Calculated properties

Formula, System, Method, Remark, "Zn 1s binding energy shift in the initial-state approximation, relative to the Zn mean in the pristine film [eV]", Initial-state Zn 1s core-level binding energy shift relative to the same atom in the defect-free structure [eV]
Ga-Zn-O in the amorphous phase (Ga:Zn at. ratio 1:5), "Zn atom (bonded to 3 O; to 4 O without the defect; 1.51 Å from the defect) at an O vacancy (charge 0; the missing O was bonded to 4 Zn; nearest metals Zn at 1.5 Å, Zn at 1.5 Å, Zn at 1.9 Å, Zn at 2.4 Å and Zn at 3.4 Å)", DFT-r2SCAN, not checked against measurements; a learned potential made the glass; with the core hole its sign may differ, 0.90, 1.11
amorphous In-Ga-Zn-O (In:Ga:Zn = 3:2:1), "Zn atom (bonded to 5 O; to 4 O without the defect; 3.38 Å from the defect) at an O vacancy holding one H (charge -1; as H on metal; the missing O was bonded to 1 In, 2 Ga and 1 Zn; nearest metals Ga at 1.8 Å, Ga at 2.2 Å, In at 2.5 Å, Ga at 3.0 Å and Zn at 3.2 Å)", DFT-r2SCAN, "not checked against measurements; a learned potential made the glass; it may ionize in a larger cell; metals trap two of the electrons, and in HSE06 such forms are almost never as stable as charge +1; includes a lasting rearrangement of the glass; without the cell's charged background, about 0.2 eV higher per unit of positive charge; with the core hole its sign may differ", -0.55, -0.76
In-Zn-O in the amorphous phase (In:Zn at. ratio 1:3), "Zn atom (bonded to 4 O and 1 H; to 5 O without the defect; 2.04 Å from the defect) at an O vacancy holding one H (charge +1; as H on metal; the missing O was bonded to 1 In and 3 Zn; nearest metals Zn at 1.7 Å, Zn at 2.2 Å, In at 2.2 Å, Zn at 2.5 Å and Zn at 3.2 Å)", DFT-r2SCAN, "not checked against measurements; a learned potential made the glass; without the cell's charged background, about 0.2 eV higher per unit of positive charge; with the core hole its sign may differ", 0.14, 0.54
Ga-Zn-O in the amorphous phase (Ga:Zn at. ratio 2:1), "Zn atom (bonded to 4 O; 3.64 Å from the defect) at interstitial H (charge -1; as H on metal; nearest metals Ga at 1.5 Å, Ga at 2.6 Å, Ga at 2.8 Å, Ga at 3.1 Å and Zn at 3.1 Å)", DFT-r2SCAN, "not checked against measurements; a learned potential made the glass; usually not the lowest form at this charge; includes a lasting rearrangement of the glass; without the cell's charged background, about 0.2 eV higher per unit of positive charge; with the core hole its sign may differ", -0.41, -0.02
In-Zn-O in the amorphous phase (In:Zn at. ratio 1:5), "Zn atom (bonded to 4 O; 2.54 Å from the defect) at an O vacancy holding two H (charge 0; as two H on metals; the missing O was bonded to 2 In and 2 Zn; nearest metals Zn at 1.9 Å, In at 2.2 Å, In at 2.5 Å, Zn at 2.7 Å and Zn at 3.6 Å)", DFT-r2SCAN, not checked against measurements; a learned potential made the glass; with the core hole its sign may differ, 0.13, 0.17
In-Zn-O in the amorphous phase (In:Zn at. ratio 1:1), "Zn atom (bonded to 4 O; 3.18 Å from the defect) at interstitial H (charge -1; as a hydroxyl; nearest metals Zn at 2.5 Å, Zn at 2.6 Å, Zn at 2.7 Å, In at 2.9 Å and Zn at 3.2 Å)", DFT-r2SCAN, "not checked against measurements; a learned potential made the glass; it may ionize in a larger cell; metals trap two of the electrons, and in HSE06 such forms are almost never as stable as charge +1; without the cell's charged background, about 0.2 eV higher per unit of positive charge; with the core hole its sign may differ", 0.13, 0.05
Ga-Zn-O in the amorphous phase (Ga:Zn at. ratio 1:1), "Zn atom (bonded to 4 O; 3.34 Å from the defect) at an O vacancy holding one H (charge -1; as H on metal; the missing O was bonded to 2 Ga and 2 Zn; nearest metals Ga at 1.7 Å, Zn at 2.1 Å, Ga at 2.3 Å, Zn at 2.4 Å and Zn at 2.8 Å)", DFT-r2SCAN, "not checked against measurements; a learned potential made the glass; it may ionize in a larger cell; metals trap two of the electrons; without the cell's charged background, about 0.2 eV higher per unit of positive charge; with the core hole its sign may differ", 0.02, -0.02
Ga-Zn-O in the amorphous phase (Ga:Zn at. ratio 1:2), "Zn atom (with a share of the trapped electrons; neighbours O at 1.94, 2.11 and 2.26 Å; nearest metal Zn at 2.37 Å; 3.62 Å from the defect) at interstitial H (charge -1; as a hydroxyl; nearest metals Ga at 2.3 Å, Zn at 2.4 Å, Ga at 2.6 Å, Ga at 2.7 Å and Zn at 2.8 Å)", DFT-r2SCAN, "not checked against measurements; a learned potential made the glass; it may ionize in a larger cell; metals trap two of the electrons, and in HSE06 such forms are almost never as stable as charge +1; without the cell's charged background, about 0.2 eV higher per unit of positive charge; with the core hole its sign may differ", 0.28, -0.43
amorphous Ga-Zn oxide (Ga:Zn = 5:1), "Zn atom (bonded to 5 O; to 4 O without the defect; 3.85 Å from the defect) at interstitial H (charge -1; as H on metal; nearest metals Ga at 1.6 Å, Zn at 2.2 Å, Zn at 2.8 Å, Ga at 2.9 Å and Ga at 3.0 Å)", DFT-r2SCAN, "not checked against measurements; a learned potential made the glass; usually not the lowest form at this charge; without the cell's charged background, about 0.2 eV higher per unit of positive charge; with the core hole its sign may differ", -0.15, -0.05
amorphous In-Zn oxide (In:Zn = 1:2), "Zn atom (bonded to 4 O; 2.75 Å from the defect) at an O vacancy holding two H (charge 0; as two H on metals; the missing O was bonded to 1 In and 3 Zn; nearest metals Zn at 1.8 Å, In at 1.8 Å, Zn at 2.2 Å, Zn at 2.7 Å and In at 3.2 Å)", DFT-r2SCAN, not checked against measurements; a learned potential made the glass; with the core hole its sign may differ, 0.14, 0.12
low-density amorphous structure of InGaZnO4 at 4.75 grams per cubic centimetre, "Zn atom (bonded to 5 O; to 4 O without the defect; 3.85 Å from the defect) at an O vacancy (charge +2; the missing O was bonded to 2 Ga and 2 Zn; nearest metals Ga at 1.7 Å, Zn at 2.1 Å, Ga at 2.5 Å, Zn at 2.7 Å and Ga at 3.1 Å)", DFT-r2SCAN, "not checked against measurements; a learned potential made the glass; includes a lasting rearrangement of the glass; without the cell's charged background, about 0.2 eV higher per unit of positive charge; with the core hole its sign may differ", 0.31, 0.01
amorphous In-Ga-Zn oxide (In:Ga:Zn = 1:1:4), "Zn atom (bonded to 5 O; 3.73 Å from the defect) at an O vacancy with one H 2.1 Å away (charge -1; as H on metal; the missing O was bonded to 1 Ga and 2 Zn; the metals nearest to the vacant site are Ga at 1.5 Å, Zn at 1.6 Å, Zn at 1.9 Å, Ga at 3.3 Å and Zn at 3.4 Å)", DFT-r2SCAN, "not checked against measurements; a learned potential made the glass; it may ionize in a larger cell; metals trap two of the electrons, and in HSE06 such forms are almost never as stable as charge +1; without the cell's charged background, about 0.2 eV higher per unit of positive charge; with the core hole its sign may differ", -0.49, 0.04